## rhombohedral CdHgSSe [No. 160]
optB88-vdW results
formation energy: -0.52 eV/atom

## orthorhombic SbSBr [No. 62]
PBE+D3(BJ) results
remark: without LO-TO splitting
highest zone-center phonon frequency: 313 cm-1

## CuAu-I GaAlAs₂
GGA-PBEsol results
lattice constant a: 4.013 Å
lattice constant c: 5.667 Å
density: 4.486 g/cm³
mean distance to the nearest neighbour: 2.456 Å

## trigonal In₂PAs [No. 156]
HSE06@PBE results
calculated band gap: 0.91 eV

## orthorhombic In₃AlP₂N₂ [No. 44]
PET-MAD-S 1.6 (machine-learned potential) results
energy relative to the Amm2 order: -6.986 meV/atom

## Ba2CaZr3O9 [Cmmm]
MACE-MPA-0 (machine-learned potential) results
remark: without LO-TO splitting
highest zone-center phonon frequency: 782 cm-1

## B2 CoAl, under 10 GPa
BLYP results
volume: 11.5 Å³/atom

## trigonal LaLuO₃ [No. 156], -0.8% uniaxial strain parallel to [0001]
AM05 results
volume: 14.1 Å³/atom

## monoclinic SrGa₂As₂ [No. 14]
PBE0@PBE results
calculated band gap: 2.18 eV

## CdZnS2 [P-4m2]
PBE+D3 results
remark: without LO-TO splitting
highest zone-center phonon frequency: 308 cm-1

## orthorhombic InAl₃P₂As₂ [No. 25], -1.5% (010) biaxial strain
GGA-PBEsol results
calculated band gap: 0.92 eV

## cubic Ni₂AlO₄ [No. 227]
GGA-PBEsol results
spin polarisation near the Fermi level: 77.93 %
largest spin moment on one atom: 1.164 μB

## cubic GeSe [No. 216]
LDA results
density of states within about 0.2 eV of the Fermi level: 0.284 states/eV per atom
mean Fermi velocity: 4.668 10⁵ m/s
energy relative to the rocksalt structure: 367.0 meV/atom

## rutile NiF₂ [No. 136], -1.6% (001) biaxial strain
r²SCAN results
calculated band gap: 3.07 eV
experiment: unstrained NiF2 (P42/mnm): band gap = 9.0 eV

## trigonal In₂AlP₂As [No. 156]
GGA-PBEsol results
volume: 24.5 Å³/atom

## orthorhombic Ga₃AsSb₂ [No. 44]
RPBE results
calculated band gap: 0.00 eV